Hg₂Mg₄STe₅ (P3m1, trigonal); optB88-vdW (remark: doubtful: it includes the strain energy of another functional's geometry); formation energy: -0.60 eV per atom
BeLiP (P6₃/mmc, hexagonal); LDA; formation energy: -0.57 eV per atom
As₂Na₄Sr (R3̄m, rhombohedral); mBEEF; formation energy: -0.69 eV per atom
S₆SnTiZr (R3̄, rhombohedral), R-3 order with 100% unlike pairs; r²SCAN+D3(BJ); formation energy: -1.27 eV per atom
AuS₂Sc (R3̄m, rhombohedral); PET-OMat-S (machine-learned potential); formation energy: -0.93 eV per atom
AgGaPdZn (F4̄3m, cubic); GGA-PBEsol; formation energy: -0.31 eV per atom
F₂HNa (R3̄m, rhombohedral); GGA-PBEsol; formation energy: -2.29 eV per atom [experimental value: formation enthalpy -2.348 eV/atom (298 K)]
Ag₂BiLaO₂Se₂ (P4mm, tetragonal); r²SCAN; formation energy: -1.46 eV per atom
GaBiTe (Pnma); PET-OMat-S (machine-learned potential) (remark: doubtful: it relaxed to a cell whose proportions differ from the given one's by over 8%); formation energy: -0.20 eV per atom
BaPAs (P21/m); PET-MAD-S 1.6 (machine-learned potential); formation energy: -0.92 eV per atom
B2 AsNp; GGA-PBEsol; formation energy: -0.35 eV per atom
Cr₂FeNi₂Pt (P4mm, tetragonal); GGA-PBEsol; formation energy: 0.01 eV per atom
C₂₈H₂₆Pb₂ (P1̄, triclinic); LDA (remark: doubtful: it includes the strain energy of another functional's geometry); formation energy: 0.14 eV per atom
C₂N₂O₆S₂ (C2/c, monoclinic); r²SCAN+D3(BJ); formation energy: -0.68 eV per atom
Se₅Sn₃Te₃V (P3m1, trigonal); rVV10; formation energy: -0.23 eV per atom
AsGa₆Sb₅ (C222, orthorhombic); r²SCAN; formation energy: -0.26 eV per atom